With B2GP-PLYP-D3(BJ)//ωB97X-D3(BJ), we obtain for the gas-phase dissociative electron attachment e⁻ + ScH(tBu)2 → Sc(tBu)2 + H⁻ (remark: not checked against measurements) a thermochemical threshold E_th(0 K) of 2.69 eV. With r2SCAN-D4//ωB97X-D3(BJ), we obtain for the gas-phase ion-pair formation e⁻ + WO(NMe2) → WO⁻ + NMe2⁺ (rearranged) + e⁻ (remark: not checked against measurements) a thermochemical threshold E_th(0 K) of 8.70 eV. Calculations on the gas-phase ion-pair formation e⁻ + SeMe(OtBu) → Se(OtBu)⁻ + CH3⁺ + e⁻ with r2SCAN-D4//ωB97X-D3(BJ) (remark: not checked against measurements) yield a thermochemical threshold E_th(0 K) of 10.75 eV. With B2GP-PLYP-D3(BJ)//ωB97X-D3(BJ), we obtain for the gas-phase ion-pair formation e⁻ + ZrCl3(hmds) → ZrCl3⁻ + hmds⁺ (rearranged) + e⁻ (hmds: bis(trimethylsilyl)amido) (remark: not checked against measurements; a ground state's spin is unsure; spin-contaminated) a thermochemical threshold E_th(0 K) of 9.17 eV. Calculations on the gas-phase ion-pair formation e⁻ + AsMe2(NHtBu) → AsMe(NHtBu)⁺ + CH3⁻ + e⁻ with ωB97M-V//ωB97X-D3(BJ) (remark: not checked against measurements) yield a thermochemical threshold E_th(0 K) of 8.87 eV. Calculations on the gas-phase dissociative electron attachment e⁻ + MnCp(CO)(CNMe) → MnCp(CO)⁻ + CNMe (CNMe: methyl isocyanide) with PBE0-D3(BJ)//ωB97X-D3(BJ) (remark: not checked against measurements; a ground state's spin is unsure) yield a thermochemical threshold E_th(0 K) of 0.54 eV. With PBE0-D3(BJ)//ωB97X-D3(BJ), we obtain for the gas-phase ion-pair formation e⁻ + MnCp(C2Me2)(CO) → MnCp(CO)⁻ + MeC≡CMe⁺ + e⁻ (C2Me2: 2-butyne) (remark: not checked against measurements; a ground state's spin is unsure) a thermochemical threshold E_th(0 K) of 9.54 eV. Calculations on the gas-phase dissociative ionization e⁻ + ZnMe2(OMe2) → ZnMe(OMe2) + CH3⁺ + 2 e⁻ with CCSD(T)//ωB97X-D3(BJ) (remark: not checked against measurements) yield a thermochemical threshold E_th(0 K) of 13.08 eV. With B2GP-PLYP-D3(BJ)//ωB97X-D3(BJ), we obtain for the ionizing electron–PH2(NiPr2) collision in the gas phase that yields the PH2 cation, a neutral NiPr2 fragment and 2 free electrons (remark: not checked against measurements) a thermochemical threshold E_th(0 K) of 12.49 eV. Calculations on the gas-phase ion-pair formation e⁻ + NbPhCl4 → NbPhCl3⁺ + Cl⁻ + e⁻ with B2GP-PLYP-D3(BJ)//ωB97X-D3(BJ) (remark: not checked against measurements) yield a thermochemical threshold E_th(0 K) of 6.61 eV. With B2GP-PLYP-D3(BJ)//ωB97X-D3(BJ), we obtain for the gas-phase dissociative ionization e⁻ + Ge(OH)(iPr-amd) → Ge(iPr-amd) + OH⁺ + 2 e⁻ (iPr-amd: N,N'-diisopropylacetamidinato) (remark: not checked against measurements) a thermochemical threshold E_th(0 K) of 17.05 eV. With ωB97M-V//ωB97X-D3(BJ), we obtain for the gas-phase dissociative ionization e⁻ + PtCpMe3 → PtCpMe2 + CH3⁺ + 2 e⁻ (remark: not checked against measurements) a thermochemical threshold E_th(0 K) of 11.94 eV. Calculations on the polar dissociation of an isolated MoF2Cl4 molecule to MoF2Cl3⁺ and Cl⁻ by electron impact with CCSD(T)//ωB97X-D3(BJ) (remark: not checked against measurements; some of this molecule's thresholds have a large triples correction) yield a thermochemical threshold E_th(0 K) of 7.28 eV. With PBE0-D3(BJ)//ωB97X-D3(BJ), we obtain for the gas-phase dissociative ionization e⁻ + HfH(NMe2) → HfH + NMe2⁺ (rearranged) + 2 e⁻ (remark: not checked against measurements; the spin-orbit correction may lower a closed shell slightly too much) a thermochemical threshold E_th(0 K) of 9.97 eV. With ωB97M-V//ωB97X-D3(BJ), we obtain for the gas-phase dissociative electron attachment e⁻ + ScH(NMe2)2 → ScH(NMe2) + NMe2⁻ (remark: not checked against measurements) a thermochemical threshold E_th(0 K) of 3.36 eV. Calculations on the gas-phase dissociative electron attachment e⁻ + Hdmamp → (CH3)2NCHC(CH3)2OH + H⁻ (parent molecule: 1-dimethylamino-2-methyl-2-propanol) with CCSD(T)//ωB97X-D3(BJ) (remark: not checked against measurements) yield a thermochemical threshold E_th(0 K) of 3.22 eV. Calculations on the gas-phase dissociative ionization e⁻ + P(NEtMe)2(OH) → P(NEtMe)2⁺ + OH + 2 e⁻ with B2GP-PLYP-D3(BJ)//ωB97X-D3(BJ) (remark: not checked against measurements) yield a thermochemical threshold E_th(0 K) of 9.33 eV. Calculations on the gas-phase dissociative electron attachment e⁻ + IrCp(CO) → Ir(CO) + Cp⁻ with CCSD(T)//ωB97X-D3(BJ) (remark: not checked against measurements; a ground state's spin is unsure) yield a thermochemical threshold E_th(0 K) of 1.37 eV. With ωB97M-V//ωB97X-D3(BJ), we obtain for the gas-phase ion-pair formation e⁻ + NbCl5(NHMe2) → NbCl4(NHMe2)⁺ + Cl⁻ + e⁻ (remark: not checked against measurements) a thermochemical threshold E_th(0 K) of 6.55 eV. With CCSD(T)//ωB97X-D3(BJ), we obtain for the gas-phase ion-pair formation e⁻ + TeH(SMe) → TeH⁻ + SMe⁺ (rearranged) + e⁻ (remark: not checked against measurements) a thermochemical threshold E_th(0 K) of 7.90 eV. With PBE0-D3(BJ)//ωB97X-D3(BJ), we obtain for the gas-phase dissociative electron attachment e⁻ + SbMe2(OiPr) → SbMe(OiPr) + CH3⁻ (remark: not checked against measurements) a thermochemical threshold E_th(0 K) of 2.53 eV. With r2SCAN-D4//ωB97X-D3(BJ), we obtain for the gas-phase ion-pair formation e⁻ + TePhCl → TePh⁺ + Cl⁻ + e⁻ (remark: not checked against measurements) a thermochemical threshold E_th(0 K) of 6.80 eV. With CCSD(T)//ωB97X-D3(BJ), we obtain for the gas-phase dissociative electron attachment e⁻ + SiF3(OSiMe3) → SiF2(OSiMe3) + F⁻ (remark: not checked against measurements) a thermochemical threshold E_th(0 K) of 3.78 eV. With ωB97M-V//ωB97X-D3(BJ), we obtain for the gas-phase dissociative ionization e⁻ + MgCpCl → MgCp⁺ + Cl + 2 e⁻ (remark: not checked against measurements) a thermochemical threshold E_th(0 K) of 11.42 eV.